* LaTh2 (I4/mmm): r2SCAN density 10.05 g/cm³, energy above competing phases 40 meV/atom, cohesive energy 5.23 eV/atom, states at Fermi level 1.51 per eV per atom
* Hf2In3CCl2 (P-3m1): r2SCAN+rVV10 density 7.58 g/cm³, energy above competing phases 30 meV/atom, cohesive energy 5.01 eV/atom, states at Fermi level 0.27 per eV per atom
* La2NSeF (P3m1): r2SCAN density 6.00 g/cm³, energy above competing phases 17 meV/atom, cohesive energy 5.92 eV/atom
* Pt3Ga (I4/mcm): r2SCAN density 18.16 g/cm³, energy above competing phases -36 meV/atom, cohesive energy 5.45 eV/atom, states at Fermi level 0.53 per eV per atom
* Sc2Ru12P7 (P-6): r2SCAN density 8.68 g/cm³, energy above competing phases -28 meV/atom, cohesive energy 5.90 eV/atom, states at Fermi level 0.47 per eV per atom
* YThScGa6 (P-6m2): r2SCAN density 6.98 g/cm³, energy above competing phases 44 meV/atom, cohesive energy 4.13 eV/atom, states at Fermi level 0.38 per eV per atom
* SrCa2Hg2 (I4/mmm): PBEsol density 6.24 g/cm³, states at Fermi level 0.75 per eV per atom
* defect chalcopyrite CdAl2S4 (I-4): r2SCAN density 3.07 g/cm³, energy above competing phases -41 meV/atom [measured: density = 3.04 g/cm³ (tetragonal, experimental)]
* SrLaPd2H4 (P4/mmm): r2SCAN density 6.66 g/cm³, energy above competing phases 74 meV/atom, cohesive energy 3.52 eV/atom, states at Fermi level 0.24 per eV per atom
* BaNb3O7 (I-4m2): r2SCAN density 6.36 g/cm³, energy above competing phases 62 meV/atom, cohesive energy 6.66 eV/atom, states at Fermi level 0.15 per eV per atom
* anti-Ruddlesden-Popper Na4OI2: r2SCAN density 3.50 g/cm³, energy above competing phases -7 meV/atom, cohesive energy 2.84 eV/atom
* NaBaGaH6 (F-43m): r2SCAN density 3.47 g/cm³, cohesive energy 2.49 eV/atom
* KNaSb2S4 (C2): r2SCAN+rVV10 density 3.42 g/cm³, energy above competing phases 20 meV/atom, cohesive energy 3.32 eV/atom
* ZrSiTe (P4/nmm): r2SCAN+rVV10 density 6.12 g/cm³, energy above competing phases -46 meV/atom, cohesive energy 5.35 eV/atom, states at Fermi level 0.21 per eV per atom [measured: density = 6.309 g/cm³ (tetragonal, X-ray density from lattice parameters)]
* KNaSn2O3 (R32): r2SCAN density 4.27 g/cm³, cohesive energy 4.00 eV/atom
* NaPd2 (P6_3/mmc): r2SCAN density 7.33 g/cm³, energy above competing phases 33 meV/atom, cohesive energy 3.23 eV/atom, states at Fermi level 0.76 per eV per atom